DFT results

formula, symmetry, functional, bulk modulus [GPa]
Y3GaN, "Pm-3m, no. 221", r2SCAN, 95